Simulation summary

Compound & Case & Functional & Remark & Fermi contact term for ¹¹⁵In [MHz] & ¹¹⁵In HFCC (smallest-magnitude principal component) [MHz] & Middle eigenvalue of the In-115 hyperfine matrix (ordered by magnitude) [MHz] & ¹¹⁵In hyperfine coupling tensor principal component (largest in magnitude) [MHz] \\
\hline
a-InGaZnO$_{4}$ (low density, 5.53 g/cc) & In atom (neighbours O at 2.08, 2.09, 2.12, 2.14 and 2.19 Å; nearest metal Zn at 3.08 Å; 6.31 Å from the defect) at an O vacancy (charge +1; the missing O was bonded to 1 Ga and 2 Zn; nearest metals Ga at 1.8 Å, Zn at 1.9 Å, Zn at 2.2 Å, Zn at 3.2 Å and Zn at 3.5 Å) & r2SCAN & not checked against measurements; a learned potential made the glass; this method's Ga and In couplings were 30 to 70% too small in two measured radicals; the isotropic part lacks core polarization; this form is never the stable one in HSE06 & 86.5 & 82.7 & 83.4 & 93.5 \\
a-In-Ga-O (cation ratio In:Ga = 1:2) & In atom (neighbours O at 2.06, 2.10, 2.11, 2.17 and 2.30 Å; nearest metal Ga at 2.92 Å; 4.73 Å from the defect) at an O vacancy (charge +1; the missing O was bonded to 2 In and 1 Ga; nearest metals Ga at 1.9 Å, In at 2.1 Å, In at 2.4 Å, Ga at 3.0 Å and Ga at 3.4 Å) & LAK on r²SCAN geometries & not checked against measurements; a learned potential made the glass; the isotropic part lacks core polarization; this form is never the stable one in HSE06 & 116 & 111 & 112 & 125 \\
a-InGaZnO (In:Ga:Zn = 2:1:3) & In atom (neighbours O at 2.11, 2.13, 2.16, 2.19 and 2.19 Å; nearest metal Zn at 2.93 Å; 2.36 Å from the defect) at an O vacancy (charge +1; the missing O was bonded to 2 In and 2 Zn; nearest metals In at 1.9 Å, Zn at 2.1 Å, In at 2.4 Å, Zn at 2.5 Å and Zn at 3.5 Å) & LAK on r²SCAN geometries & not checked against measurements; a learned potential made the glass; the isotropic part lacks core polarization; this form is never the stable one in HSE06 & 28.0 & 21.0 & 23.0 & 40.1 \\
a-In-Zn-O (cation ratio In:Zn = 2:1) & In atom (neighbours O at 2.08, 2.08, 2.12, 2.14 and 2.18 Å; nearest metal Zn at 3.09 Å; 4.63 Å from the defect) at an O vacancy (charge +1; the missing O was bonded to 3 In; nearest metals In at 2.0 Å, In at 2.1 Å, In at 2.9 Å, In at 3.2 Å and In at 3.7 Å) & r2SCAN & not checked against measurements; a learned potential made the glass; it may ionize in a larger cell; this method's Ga and In couplings were 30 to 70% too small in two measured radicals; the isotropic part lacks core polarization; this form is never the stable one in HSE06 & 126 & 124 & 124 & 129 \\
a-InGaZnO (In:Ga:Zn = 1:1:2) & In atom (neighbours O at 2.11, 2.12, 2.13, 2.15 and 2.19 Å; nearest metal Zn at 2.89 Å; 3.03 Å from the defect) at an O vacancy holding two H (charge +1; as two H on metals; the missing O was bonded to 1 Ga and 2 Zn; nearest metals Ga at 1.9 Å, Zn at 2.0 Å, Zn at 2.2 Å, Zn at 3.2 Å and Ga at 3.3 Å) & HSE06 on r²SCAN geometries & a learned potential made the glass; the structure isn't a minimum in HSE06; this method's Ga and In couplings were 30 to 70% too small in two measured radicals; the isotropic part lacks core polarization; this form is never the stable one in HSE06 & -30.6 & -29.5 & -30.7 & -31.7 \\
a-InGaZnO (In:Ga:Zn = 1:2:1) & In atom (neighbours O at 2.09, 2.18, 2.20, 2.22 and 2.23 Å; nearest metal Ga at 3.26 Å; 2.3 Å from the defect) at an O vacancy (charge +1; the missing O was bonded to 2 In and 1 Ga; nearest metals Ga at 1.9 Å, In at 2.2 Å, In at 2.3 Å, Zn at 2.9 Å and In at 3.7 Å) & LAK on r²SCAN geometries & not checked against measurements; a learned potential made the glass; the isotropic part lacks core polarization; this form is never the stable one in HSE06 & 128 & 118 & 119 & 149 \\
a-In-Zn-O (cation ratio In:Zn = 1:5) & In atom (neighbours O at 2.05, 2.06, 2.10, 2.22 and 2.42 Å; nearest metal Zn at 2.92 Å; 4.22 Å from the defect) at interstitial H (charge 0; as H on metal; nearest metals Zn at 1.7 Å, Zn at 1.7 Å, Zn at 2.4 Å, Zn at 2.5 Å and Zn at 2.9 Å) & HSE06 on r²SCAN geometries & a learned potential made the glass; the structure isn't a minimum in HSE06; this method's Ga and In couplings were 30 to 70% too small in two measured radicals; the isotropic part lacks core polarization; this form is never the stable one in HSE06 & -23.8 & -19.4 & -26.0 & -26.1 \\
a-In-Zn-O (cation ratio In:Zn = 1:2) & In atom (neighbours O at 2.14, 2.16, 2.17, 2.18, 2.24 and 2.31 Å; nearest metal Zn at 3.04 Å; 4.23 Å from the defect) at interstitial H (charge 0; as H on metal; nearest metals Zn at 1.7 Å, In at 2.1 Å, In at 2.5 Å, Zn at 2.9 Å and Zn at 3.0 Å) & r2SCAN & a learned potential made the glass; the structure isn't a minimum in HSE06; this method's Ga and In couplings were 30 to 70% too small in two measured radicals; the isotropic part lacks core polarization; this form is never the stable one in HSE06 & -52.1 & -49.5 & -53.3 & -53.5 \\
a-InGaZnO (In:Ga:Zn = 1:3:6) & In atom (neighbours O at 2.09, 2.13, 2.14, 2.23 and 2.26 Å; nearest metal Zn at 3.26 Å; 2.48 Å from the defect) at an O vacancy (charge +1; the missing O was bonded to 1 In, 2 Ga and 1 Zn; nearest metals Ga at 1.7 Å, Zn at 1.9 Å, In at 2.5 Å, Ga at 2.7 Å and Ga at 3.0 Å) & r2SCAN & not checked against measurements; a learned potential made the glass; it may ionize in a larger cell; this method's Ga and In couplings were 30 to 70% too small in two measured radicals; the isotropic part lacks core polarization; this form is never the stable one in HSE06 & 490 & 486 & 488 & 497 \\
a-InGaZnO (In:Ga:Zn = 5:1:6) & In atom (neighbours O at 2.09, 2.15, 2.15, 2.16 and 2.24 Å; nearest metal Zn at 2.99 Å; 5.34 Å from the defect) at an O vacancy (charge +1; the missing O was bonded to 3 In and 1 Zn; nearest metals Zn at 1.8 Å, In at 2.3 Å, In at 2.5 Å, In at 2.8 Å and In at 2.9 Å) & r2SCAN & not checked against measurements; a learned potential made the glass; it may ionize in a larger cell; this method's Ga and In couplings were 30 to 70% too small in two measured radicals; the isotropic part lacks core polarization; this form is never the stable one in HSE06 & 115 & 112 & 112 & 121 \\
a-In-Zn-O (cation ratio In:Zn = 1:3) & In atom (neighbours O at 2.07, 2.16, 2.19, 2.21 and 2.24 Å; nearest metal Zn at 2.93 Å; 2.05 Å from the defect) at an O vacancy (charge +1; the missing O was bonded to 1 In and 3 Zn; nearest metals Zn at 1.6 Å, In at 2.1 Å, Zn at 2.1 Å, Zn at 2.5 Å and Zn at 3.1 Å) & LAK on r²SCAN geometries & not checked against measurements; a learned potential made the glass; it may ionize in a larger cell; the isotropic part lacks core polarization; this form is never the stable one in HSE06 & 194 & 184 & 188 & 209 \\
a-In-Zn-O (cation ratio In:Zn = 5:1) & In atom (neighbours O at 2.08, 2.11, 2.12, 2.22 and 2.24 Å; nearest metal In at 3.27 Å; 4.89 Å from the defect) at an O vacancy (charge +1; the missing O was bonded to 3 In and 1 Zn; nearest metals In at 1.7 Å, Zn at 2.4 Å, In at 2.7 Å, In at 2.9 Å and In at 2.9 Å) & LAK on r²SCAN geometries & not checked against measurements; a learned potential made the glass; it may ionize in a larger cell; the isotropic part lacks core polarization; this form is never the stable one in HSE06 & 186 & 182 & 183 & 193 \\
a-InGaZnO (In:Ga:Zn = 4:2:3) & In atom (neighbours O at 2.09, 2.12, 2.21, 2.23 and 2.26 Å; H at 2.04 Å; nearest metal Ga at 3.01 Å; 2.04 Å from the defect) at interstitial H (charge 0; as H on metal; nearest metals Zn at 1.8 Å, In at 2.0 Å, Zn at 3.1 Å, In at 3.1 Å and Zn at 3.1 Å) & LAK on r²SCAN geometries & a learned potential made the glass; the structure isn't a minimum in HSE06; the isotropic part lacks core polarization; this form is never the stable one in HSE06 & -26.0 & 26.0 & -49.0 & -53.0 \\
a-InGaZnO (In:Ga:Zn = 3:1:1) & In atom (neighbours O at 2.15, 2.18, 2.18, 2.20, 2.23 and 2.41 Å; nearest metal Zn at 3.11 Å; 5.15 Å from the defect) at an O vacancy (charge +1; the missing O was bonded to 2 In and 1 Zn; nearest metals In at 1.5 Å, In at 2.5 Å, Zn at 2.7 Å, Ga at 3.2 Å and In at 3.5 Å) & LAK on r²SCAN geometries & not checked against measurements; a learned potential made the glass; the isotropic part lacks core polarization; this form is never the stable one in HSE06 & 75.5 & 71.9 & 72.3 & 82.2 \\
amorphous In-Ga-Zn oxide (In:Ga:Zn = 2:1:1) & In atom (neighbours O at 2.04, 2.10, 2.11 and 2.18 Å; nearest metal Zn at 2.92 Å; 2.57 Å from the defect) at an O vacancy (charge +1; the missing O was bonded to 3 In and 1 Zn; nearest metals In at 2.1 Å, Zn at 2.2 Å, In at 2.2 Å, In at 2.6 Å and Ga at 3.3 Å) & r2SCAN & not checked against measurements; a learned potential made the glass; it may ionize in a larger cell; this method's Ga and In couplings were 30 to 70% too small in two measured radicals; the isotropic part lacks core polarization; this form is never the stable one in HSE06 & 263 & 261 & 261 & 267 \\
amorphous In-Ga-Zn oxide (In:Ga:Zn = 1:1:4) & In atom (neighbours O at 2.16, 2.17, 2.20, 2.20, 2.21 and 2.35 Å; nearest metal Ga at 3.01 Å; 4.17 Å from the defect) at an O vacancy (charge +1; the missing O was bonded to 1 In and 3 Zn; nearest metals Zn at 1.7 Å, Zn at 1.9 Å, In at 2.1 Å, Zn at 2.5 Å and Ga at 3.6 Å) & r2SCAN & not checked against measurements; a learned potential made the glass; it may ionize in a larger cell; this method's Ga and In couplings were 30 to 70% too small in two measured radicals; the isotropic part lacks core polarization; this form is never the stable one in HSE06 & 31.3 & 30.9 & 31.1 & 31.8 \\
a-In-Ga-O (cation ratio In:Ga = 1:1) & In atom (neighbours O at 2.05, 2.06, 2.16, 2.25 and 2.42 Å; nearest metal Ga at 3.04 Å; 2.44 Å from the defect) at an O vacancy (charge +1; the missing O was bonded to 3 In; nearest metals In at 2.0 Å, In at 2.0 Å, In at 2.4 Å, Ga at 3.2 Å and In at 3.5 Å) & r2SCAN & not checked against measurements; a learned potential made the glass; this method's Ga and In couplings were 30 to 70% too small in two measured radicals; the isotropic part lacks core polarization; this form is never the stable one in HSE06 & 230 & 225 & 227 & 240 \\
glassy In$_{2}$O$_{3}$ & In atom (neighbours O at 2.11, 2.13, 2.14, 2.14 and 2.25 Å; nearest metal In at 3.18 Å; 2.17 Å from the defect) at an O vacancy (charge +1; the missing O was bonded to 4 In; nearest metals In at 1.9 Å, In at 2.2 Å, In at 2.2 Å, In at 2.7 Å and In at 4.0 Å) & LAK on r²SCAN geometries & not checked against measurements; a learned potential made the glass; it may ionize in a larger cell; the isotropic part lacks core polarization; this form is never the stable one in HSE06 & 120 & 110 & 112 & 139 \\
a-InGaZnO (In:Ga:Zn = 10:1:1) & In atom (neighbours O at 2.00, 2.10, 2.20, 2.22 and 2.30 Å; nearest metal In at 3.18 Å; 2.34 Å from the defect) at an O vacancy (charge +1; the missing O was bonded to 3 In and 1 Ga; nearest metals Ga at 1.9 Å, In at 2.3 Å, In at 2.5 Å, In at 2.8 Å and In at 3.5 Å) & HSE06 on r²SCAN geometries & not checked against measurements; a learned potential made the glass; this method's Ga and In couplings were 30 to 70% too small in two measured radicals; the isotropic part lacks core polarization; this form is never the stable one in HSE06 & 182 & 158 & 162 & 227 \\